Simulation summary

compound & symmetry & case & method & remark & maximum zone-center phonon frequency (no LO-TO splitting) [cm^-1] \\
\hline
In₂Al₂NP₃ & Pmm2 & uniaxial [010] strain of +3%, laterally clamped & PET-OMAD-S (machine-learned potential) & without LO-TO splitting & 596 \\
In₄GaAsSb₄ & Imm2 & -1.2% biaxial strain parallel to (001) & GGA-PBEsol & without LO-TO splitting & 209 \\
Sc₂Ni₂Ge & Immm & +3% equibiaxial strain in (010), other strain components zero & HSE & without LO-TO splitting & 250 \\
LuHfN & P-6m2 & - & r²SCAN & doubtful; without LO-TO splitting & 544 \\
Pd3Se2 & R32 & at 10 GPa & HSE & without LO-TO splitting & 256 \\
Ge2TiF8 & C2/m & - & rVV10 & without LO-TO splitting & 576 \\
K₂PtS₂ & Cmc2₁ & at p = 1 GPa & GGA-PBEsol & without LO-TO splitting & 358 \\
Ti₂FeIr₂PdAl₂ & P4̄m2 & +2% equibiaxial strain in (001), other strain components zero & SevenNet-l3i5 (machine-learned potential) & without LO-TO splitting & 301 \\
Mg2CdHgTe4 & P3m1 & +2% biaxial strain in the (0001) plane, other dimensions held & GGA-PBEsol & without LO-TO splitting & 250 \\
Bi₂S₃ & R3̄c & uniaxial [0001] strain of +1.6%, laterally clamped & r²SCAN & without LO-TO splitting & 282 \\
Au₂GeSSe₂ & Cmc2₁ & - & r²SCAN & without LO-TO splitting & 384 \\
HfMoGe & Pnma & -1% biaxial strain parallel to (010) & SevenNet-0 (machine-learned potential) & without LO-TO splitting & 241 \\
SrHOI & P6₃mc & - & r²SCAN & without LO-TO splitting & 3718 \\
β-MoGe₂ & I4/mmm & uniaxially strained by +1.6% along [001] & LDA & without LO-TO splitting & 257 \\
VMnIrNi & Pmmm & uniaxially strained by -1% along [100] & r²SCAN & doubtful; without LO-TO splitting & 281 \\
Sr₃Sc₂Ag₂O₅Se₂ & I4/mmm & - & GGA-PBEsol & without LO-TO splitting & 744 \\